Calculated properties

* ErAgW2O8 (space group C2/m): HSE06 hybrid DFT (remark: doubtful) calculated largest spacing between adjacent energy levels near the Fermi level 4.416 eV
* NbPt8 (001) surface (space group I4/mmm), 5.9 Å film: rMS-RPBEl near-Fermi-level density of states (DOS, window half-width ≈ 0.2 eV) 0.916 states/eV per atom
* MgSc2Fe (110) surface (space group P4/mmm), 6.6 Å film: DFT (PBEsol) γ_surf 1.51 J/m^2
* BaNiCu2 (space group R-3m), (11-20) surface, 6.2 Å film: r2SCAN+rVV10 γ_surf 1.16 J/m^2
* Zr2AuZn (110) surface (space group P4/mmm), 8.7 Å film: rev-vdW-DF2 E_vac − EF 4.08 eV
* SrMgGaGe2 (space group I-4m2), neutral Ge-site vacancy, 25-atom cell: r2SCAN meta-GGA mean outward displacement of first-shell atoms from the defect site -0.106 Å, largest displacement of a host atom 0.304 Å
* CoCuAl (space group F-43m), Pt substituting for Cu, 1 in 8: rMS-RPBEl near-Fermi-level density of states (DOS, window half-width ≈ 0.4 eV) 0.578 states/eV per atom, electron spin polarization in an energy window around EF -32.09 %, net spin magnetisation per cell 13.24 μ_B, largest on-site spin moment 1.677 μ_B
* TiAl2 (space group I41/amd), neutral Ti vacancy, 24-atom cell: DFT (PBEsol) near-Fermi-level density of states (DOS, window half-width ≈ 0.4 eV) 0.468 states/eV per atom